| formula | space group | case | method | remark | final-state contribution to the Mo 3d core-level shift relative to the perfect crystal [eV] |
|---|---|---|---|---|---|
| 2H-MoS₂ | P6₃/mmc | phosphorus incorporated on the sulfur sublattice adjacent to a molybdenum vacancy, 2H polytype, at the measured lattice, charge -3, atom: Mo with 5 S at 2.36 to 2.42 Å and 1 P at 2.47 Å, 2.5 Å from the defect | r²SCAN ΔSCF | such values missed their lab check, which had only other elements | -0.12 |